crystal, case, theory, remark, result
"Ru(0001), with a quarter layer of O in hcp hollows (2×2)", "band of the C-C stretch of CH bonded to two C and Ru (the 3rd highest in wavenumber of 4 such; one mode per cell) at the reacting site after the step RuCp2 → Ru(C5H5)* + C5H5*, 1.0 nm² cell", PBEsol, such values missed their lab check in r2SCAN+rVV10; the product may have lower forms, harmonic vibrational wavenumber ν̃ 1112 cm⁻¹
decomposition of surface-bound PtF4 to surface-bound PtF3 and F on Si-terminated PtSi(011) (b < a < c) bearing an Pt precoverage of 12.7 per nm², 1.58 nm² cell, rev-vdW-DF2, "this method missed its lab check on clean surfaces' barriers; the layer has a lower arrangement that the search missed; the surface itself rearranges; counts from the reactant's rearranged layer; the top may be too high, as its layer is in a higher form than the reactant's; the layer is metastable", ΔETS relative to the clean surface (gas-phase reference for both) 1.84 eV